r²SCAN+rVV10 predicts that an otherwise bare amorphous HfO2 slab carrying 15.1 adsorbed HF per nm² (1.20 nm² surface cell) (remark: a rebuilt layer, which a real surface needn't reach; one patch of a glass that a learned potential made) has an average Bader charge, before surface modification, on surface O atoms that receive 2 added H of -1.31 e, a final-state mean Bader charge of surface oxygen bonded to 2 added H of -1.27 e, an average initial length of the O–Hf back bonds left unbroken by the modification, for surface O atoms that bond to 2 added H of 2.265 Å and a dbb(O–Hf), mean over intact back bonds, after modification, surface O bonded to 2 added H of 2.287 Å.

r²SCAN gives N_i in Ta2AlC (P63/mmc, no. 194) (lowest-energy site, N coordinated by 3 Al and 2 Ta) a N vibrational energy ħω (lowest of three modes, frozen host lattice) of 72 meV, an energy quantum of the second-highest of the three localised nitrogen vibrations with the host held fixed of 72 meV and a highest vibrational mode energy ħω of N (host atoms fixed) of 75 meV.

HSE predicts that In on Zr's site in monoclinic ZrO2 (P21/c) (charge +1, spin 1, about C1 symmetry, nucleus: O with 3 Zr at 2.10 to 2.17 Å and 1 O at 2.32 Å, 5.07 Å from the atom with the most spin) (remark: a lower, rearranged state exists) has an isotropic hyperfine parameter a for ¹⁷O of -24.2 MHz, an anisotropic ¹⁷O hyperfine coupling constant b (A∥ = a + 2b) of -24.2 MHz, a ¹⁷O NQCC of -4.59 MHz, an asymmetry parameter η of 0.26, a net spin within the atom's Voronoi cell of 0.297 electrons and a net s-electron spin within the atom's projector augmented-wave sphere of 0.008 electrons.

r²SCAN-D4/SMD//B3LYP-D4 gives the OH⁻-mediated aqueous cleavage, with N(CH3)4⁺, of the Si-Si bond of Si(OH)2-Si on a cage edge, in a ten-atom silicon cluster model capped with H mimicking a (100) face (3 extra explicit H2O, [preassociated etchant] = 1 M, associative mechanism) (remark: this method missed its lab check; in ωB97M-V/SMD it lies below a neighboring minimum, so is no barrier from that side) a Gibbs free energy ΔG at 25 °C of the second transition state, in which the Si–Si bond breaks, referenced to infinitely separated reactants of -6.2 kJ/mol.

HSE predicts that missing O atom near the interface of a HfO2 film on Ge(001) (0.4 Å into the amorphous HfO2 from interface 1, the upper (001) face of Ge against HfO2, at a site bonded to 2 Ge + 1 Hf) (remark: one site in one model; one charge is only metastable; includes a wider rearrangement of the stack; this method missed its lab check; includes rebonding) has an energy level above the valence band of germanium for a vertical change of charge state from -1 to 0 of 0.16 eV, a relaxation energy after the vertical transition from charge -1 to 0 of 0.88 eV and a total mass-weighted displacement, 0/-1 of 29.0 amu^½ Å.

harmonic transition-state theory on rev-vdW-DF2 gives the reaction Ru(chd)(CO)3* → Ru(CO)3* + chd* on Al-terminated RuAl(100) precovered with 22.3 Ru per nm² (1.61 nm² cell, chd: 1,3-cyclohexadiene) (remark: this method missed its lab check on clean surfaces' barriers; the surface itself rearranges; the layer rearranges into a higher form than its reference, and a lower one may exist; an adsorbate's ring lies on the surface, and has nearly left its metal; it may split as it lands; the barrier may be too high, as the path starts above the reactants' lowest state; the program warned about an electronic state; the search may have missed a lower arrangement of the layer; may be too fast, as any rise to the separated fragments isn't counted) a log10 k_fwd (s⁻¹) at 200 °C of 7.3, a log10 k_fwd (s⁻¹) at 300 °C of 8.3 and a log10 k_fwd (s⁻¹) at 400 °C of 9.0.

rev-vdW-DF2 predicts that the decomposition Al(C2H5)3I* → Al(C2H5)2I* + C2H5* on θ-CuAl2(101) with Al/Cu termination (remark: this method puts whole depositions too far uphill; a bond is so stretched that an adsorbate may be little more than its pieces) has a surface reaction energy ΔE, each adsorbate in its own cell of -0.80 eV.

TASK on r²SCAN geometries gives bulk GaN (P63mc) in which tin occupies 6.25% of the nitrogen positions (impurity density 2.7×10²¹ cm⁻³) (neutral dopants in a periodic supercell, undoped r2SCAN lattice parameters, without SOC) (remark: not checked against measurements) a theoretical Δ(EC − EV) on doping for the host-like band edges of -0.023 eV.

ωB97X-D3(BJ) predicts that the reactant complex of the gas-phase oxidative addition Rh(Me-amd)(CO)2 + Cl2 → Rh(Me-amd)Cl2(CO)2 (singlet; Me-amd: N,N'-dimethylacetamidinate) has a length of the Cl-Cl bond cleaved in the reaction of 2.04 Å, a Mayer bond index of the scissile Cl–Cl bond of 0.95, a Rh–Cl bond length (shorter bond formed by the reaction) of 2.80 Å, a rhodium–chlorine Mayer bond order for the shorter bond formed during the reaction of 0.27, a Rh–Cl distance for the longer bond formed in the reaction of 4.83 Å and a Rh–Cl bond order (Mayer) for the longer of the bonds formed in the reaction of 0.10.

B3LYP-D4/C-PCM predicts that the fourth transition state in the aqueous cleavage of the Si-N bond of SiCl(OH)2-NHSiH3 (a cluster model of nitride with leftover Cl) by F⁻ with NH4⁺ (3 further explicit waters, etchant at 1 mol/L, its parts already together, associative path; at this point: Si-N breaks) has a silicon–nitrogen separation along the bond to the leaving group of 2.446 Å and a modulus of the imaginary frequency ωi of 175 cm⁻¹.

r²SCAN ΔSCF on r²SCAN+rVV10 geometries gives a Cl atom (in Cl4Ta; bonded to Ta, and to Ta of the surface; one of 2 alike) of the adsorbed product of the step TaCl5 → TaCl4* + Cl* on bare (110)-oriented tantalum surface (surface coverage 0.81 nm⁻²) (remark: its lab check passed, but had no case like this; the product may have lower forms) a Cl 2p3/2 core-level binding energy (CLBE, Fermi-level reference, aligned to one measured peak) of 199.21 eV.

r²SCAN on HSE06 geometries gives B on C's site next to Be on C's site in C (Fd-3m) (charge 0, spin 1/2, about Cs symmetry, nucleus: C with 4 C at 1.53 to 1.56 Å, 2.43 Å from the atom with the most spin) (remark: probably depends on the cell's size; in a test radical the isotropic part was over 25% off the all-electron value) an isotropic HFCC for ¹³C of 11.9 MHz and a ¹³C anisotropic hyperfine parameter b (A∥ = a + 2b) of 4.10 MHz.

PBE0-D3(BJ)/SMD//B3LYP-D4 predicts that Hf–O bond cleavage by F⁻ in the hafnium silicate cluster model Hf(OSiH3)2(OH)-OSiH3 in aqueous solution (3 additional explicit H₂O, etchant at 1 mol L⁻¹, path starting with binding of the new group at the metal center) (remark: this method missed its lab check; the change with temperature is unreliable; the metal has fewer neighbors than in many solids, so may react far more easily than its film; the metal may hold too few waters; ωB97M-V's barriers on metals are below measured ones; forms with a further bridge, which can be much lower, were left out) has a log10 k (Eyring, per bond, k in s⁻¹, 80 °C, 1 M etchant) of 4.1.

r²SCAN+rVV10 gives hexafluorobutadiene adsorbed on bare bixbyite Y2O3(111) (associative (non-dissociative) adsorption at 0.52 nm⁻²) (remark: at best metastable, as a reacted form is lower in r2SCAN+rVV10) a distortion energy of the surface on adsorption of 1.56 eV, an adsorbate preparation energy of 4.78 eV, an interaction energy between the deformed adsorbate and the deformed surface of -9.31 eV and a nonlocal correlation contribution to the adsorption energy (dispersion) of -0.45 eV.

r²SCAN gives an In atom (neighbours O at 2.08, 2.13, 2.18 and 2.24 Å; H at 1.80 Å; nearest metal Zn at 3.10 Å; 1.8 Å from the defect) at two interstitial H from a split H2 (charge 0; as one H on metal and a hydroxyl; the metals nearest to either H are In at 1.8 Å, Zn at 2.3 Å, In at 2.6 Å, In at 2.8 Å and In at 3.2 Å) in amorphous indium zinc oxide with an atomic In:Zn ratio of 5:1 (remark: such values missed their lab check, which had only other elements; a learned potential made the glass) a ¹¹⁵In quadrupolar coupling constant C_Q of 236 MHz and an electric field gradient asymmetry parameter of 0.59.

rev-vdW-DF2 on r²SCAN+rVV10 geometries gives isolated In atom on defective free-standing ML 1T-SnS2 (one V_S, upper S sublayer) (remark: the same calculation in r2SCAN+rVV10 missed its lab check) an energy at the most stable site relative to an adatom on the pristine sheet of -0.27 eV.

r²SCAN on r²SCAN+rVV10 geometries predicts that a C atom (in C6H16NSi; bonded to H, N and 2 C; one of 2 alike) of reacted SiH3(NiPr2) (split into C6H16FNSi (with F from the slab, with no bond to the surface) and H (on Si)) on Si(100)-(2×1), with one F on each dimer atom (coverage 0.85 per nm²) (remark: other products may be lower) has a Bader charge on C in the ground state of 0.42 e, a net Bader charge of the core-ionized carbon atom, core-hole charge included of -0.70 e and a ΔN_Bader of the adsorbate (core-hole state minus ground state, overestimates charge transfer) of 0.07.

rev-vdW-DF2 predicts that an adlayer of CO on Si/Ti-terminated Ti5Si3(0001) (1.44 nm² cell) has a work function at a coverage of 2.8 per nm² of 5.01 eV and a work function at a coverage of 4.2 per nm² of 5.26 eV.

ωB97X-D3(BJ) predicts that the transition state of the gas-phase protolysis MoHCp(CO)3 + N2H4 → MoH(NH2NH)(CO)3 + CpH (singlet path) has an interatomic distance R(Mo-C) of the cleaving bond of 2.66 Å, a breaking-bond Mo-C MBO of 0.63, an interatomic distance R(H-N) of the cleaving bond of 1.38 Å, a breaking-bond H-N MBO of 0.31, an incipient Mo–N bond distance of 2.14 Å and a Mayer bond index for the forming Mo-N bond of 0.95.

r²SCAN predicts that an H that isn't a hydroxyl's at an O vacancy holding one H (charge 0; with one electron trapped on metals) in amorphous InGaZnO_x (In/Ga/Zn molar ratio 1/3/6) (remark: not checked against measurements; a learned potential made the glass; such forms are almost never the stable ones; some sites may ionize in a larger cell) has an isotropic ¹H hyperfine coupling, mean over the 5 sites where it's bonded to 1 In and 1 Zn of 71 MHz and a ¹H A_iso, averaged over the 7 sites where it is bonded to 2 Zn of 65 MHz.

CCSD(T)//ωB97X-D3(BJ) gives the gas-phase protolysis AlCl2F + HF → AlClF2 + HCl (remark: the same calculation in ωB97M-V missed its lab check on activation energies; the saddle lies below the separated products) a 298 K activation enthalpy for the singlet channel measured from the separated-reactant asymptote of -39.7 kJ/mol.

LAK on r²SCAN geometries predicts that an O atom (bonded to 2 In and 2 Zn at 1.97 to 2.34 Å) in amorphous In-Zn oxide (In:Zn = 1:2) (defect-free, quenched sample 7) (remark: such values missed their lab check; a learned potential made the glass; the sign means little, as η is near 1) has an oxygen-17 quadrupolar coupling C_Q of 2.04 MHz.

r²SCAN+rVV10 predicts that initially bare α-MoO3(010), after replacing 1.5 O per nm² by S (1.29 nm² cell) (remark: the slab may be too thin) has a vacuum-level shift ΔE_vac from the unmodified surface, with the slab-interior potential as reference of -0.35 eV.

r²SCAN+rVV10//rev-vdW-DF2 gives the elementary step CH3CH(CH3)OH* → CH3C(CH3)OH* + H* on EtCp-covered Rh(111) (1.9 EtCp nm⁻²) (surface cell area 1.57 nm²) (remark: the same calculation in rev-vdW-DF2 missed its lab check on clean surfaces' barriers; the slab's lower magnetic state isn't used; it binds differently on the clean surface; the clean surface's cell may differ in width) a transition-state destabilization relative to the clean surface, both energies referenced to the gas (positive = less stable) of 0.31 eV.

TASK gives the O interstitial near the Al2O3/4H-SiC(0001) interface (0.4 Å past interface 2 into amorphous Al2O3 on the 4H-SiC(000-1) C face, bonds to 1 Al and 1 C when charged +1, to 1 Al and 1 C when charged 0) (remark: one site in one model; one charge is only metastable; the same calculation in HSE06 missed its lab check) a thermodynamic transition level ε(+1/0) relative to the 4H-SiC valence band maximum of -0.07 eV.

PBEsol ΔSCF on r²SCAN+rVV10 geometries predicts that an N atom (in H8NSi3; bonded to 3 Si) of the adsorbed product of the step N-H* + SiH3(NSi2H6) → N-SiH2(NSi2H6)* + H2 on β-Si3N4(0001) with 6.0 NH2 and 6.0 NH per nm² (coverage 0.67 per nm²) (remark: its lab check passed, but had no case like this; the product may have lower forms) has a BE(N 1s) relative to E_vac of the surface prior to adsorption (single-line experimental calibration) of 402.35 eV and a N 1s relative binding energy (substrate line set to zero) of 1.80 eV.

r²SCAN+rVV10 with HSE06 band edges gives Ba on Ge's site in Ge4Se3S (P-1) (an ordered alloy, on the 2i site with 1 S + 2 Se neighbours at a mean 2.53 Å, in the growth that favours it most, with chemical potentials relative to the elements of -5.01 eV for Ba and 0 eV for Ge) (remark: not checked against measurements) a formation energy (charge 0, Fermi level at VBM) of 1.07 eV and a midgap formation energy of 1.07 eV.

PBEsol on HSE06 geometries predicts that Hf_Al-Y_Al in 2H-AlN (charge q = -1, electron spin 1, symmetry ≈ Cs) has a total aluminum spin population of 0.48 electrons, a total hafnium spin population of 0.58 electrons, a total nitrogen spin population of 0.58 electrons and a total yttrium spin population of 0.35 electrons.

binary-encounter-Bethe (BEB) theory on G0W0 levels//ωB97X-D3(BJ) gives gaseous Li(OH) (name: hydroxolithium) (remark: not checked against measurements) a Maxwellian-averaged ionization rate coefficient at an electron temperature of 2 eV of 3e-16 m³/s, a Maxwellian-averaged ionization rate coefficient at an electron temperature of 3 eV of 1.8e-15 m³/s, a Maxwellian-averaged ionization rate coefficient at an electron temperature of 5 eV of 9.3e-15 m³/s and a Maxwellian-averaged ionization rate coefficient at an electron temperature of 10 eV of 3.9e-14 m³/s.

CCSD(T)//ωB97X-D3(BJ) gives the gas-phase ion-pair formation e⁻ + SbCl2(OtBu) → SbCl(OtBu)⁺ + Cl⁻ + e⁻ (remark: not checked against measurements) a thermochemical reaction threshold ΔE(0 K) of 7.30 eV.

r²SCAN gives an O atom (bonded to 1 In and 2 Ga; 3.78 Å from the defect) at interstitial H (charge -1; as a hydroxyl; nearest metals Zn at 2.3 Å, Zn at 2.4 Å, Ga at 2.6 Å, In at 2.6 Å and In at 3.0 Å) in amorphous InGaZnO_x (In/Ga/Zn molar ratio 1/3/2) (remark: not checked against measurements; a learned potential made the glass; metals trap two of the electrons, and in HSE06 such forms are almost never as stable as charge +1; without the cell's charged background, about 0.2 eV higher per unit of positive charge; with the core hole its sign may differ) an initial-state O 1s core-level shift (CLS) from the mean O binding energy in the defect-free film of -0.20 eV and a ΔEB(O 1s, initial state) with respect to the same site in the defect-free cell of -0.03 eV.

RPBE//rev-vdW-DF2 gives HF* → F* + H* on Si-terminated Mo3Si(110) with 17.7 F/nm² preadsorbed (surface cell area 1.35 nm²) (remark: the surface itself rearranges; the layer rearranges into a higher form than its reference, and a lower one may exist; the barrier may be too high, as the path starts above the reactants' lowest state) a reverse activation barrier from the separately adsorbed products of 1.74 eV.